Computed values

| Crystal | Symmetry | System | Functional | Result | experiment |
|---|---|---|---|---|---|
| Sb3O7F | Cmmm | - | r2SCAN | D_calc 6.27 g cm⁻³; formation energy with respect to competing phases 41 meV atom⁻¹; cohesive energy per atom 4.03 eV/atom; DOS(EF) 0.01 per eV per atom | - |
| Sr2MnMoO6 | P21/c | - | r2SCAN+U | D_calc 5.46 g cm⁻³; formation energy with respect to competing phases -14 meV atom⁻¹ | Sr2MnMoO6 ((NH4)3FeF6 type, Fm-3m): density = 5.516 g/cm³ (X-ray density) |
| LaFeSi | P4/nmm | - | r2SCAN | D_calc 5.98 g cm⁻³; formation energy with respect to competing phases 62 meV atom⁻¹; cohesive energy per atom 4.90 eV/atom; DOS(EF) 0.74 per eV per atom | - |
| Pt₅Cu₂ | C2/c | - | r2SCAN | D_calc 18.19 g cm⁻³; formation energy with respect to competing phases 77 meV atom⁻¹; cohesive energy per atom 5.22 eV/atom; DOS(EF) 0.91 per eV per atom | - |
| La8Ga7SbO24 | P-1 | no spin | HSE06 | D_calc 7.07 g cm⁻³ | - |
| Zn3TeS2 | Cc | - | r2SCAN | D_calc 4.81 g cm⁻³; formation energy with respect to competing phases 42 meV atom⁻¹; cohesive energy per atom 2.89 eV/atom | - |
| Rh₁₆W₇SeO₄₈ | Fmmm | - | r2SCAN | D_calc 8.13 g cm⁻³; formation energy with respect to competing phases 34 meV atom⁻¹; cohesive energy per atom 5.32 eV/atom | - |
| SrEu₂Zn | P4/mmm | - | r2SCAN+rVV10 | D_calc 5.25 g cm⁻³; formation energy with respect to competing phases 33 meV atom⁻¹; cohesive energy per atom 2.23 eV/atom; DOS(EF) 0.76 per eV per atom | - |